Computed values

MnCo2Pd (P4mm, no. 99) | DFT (PBE) | magnetization M 1.85 μB/atom
BaYAgCuO5 (P4mm, no. 99), (001) biaxial strain, ε_∥ = +1%, ε_⊥ = 0 | SCAN | magnetization M 0.10 μB/atom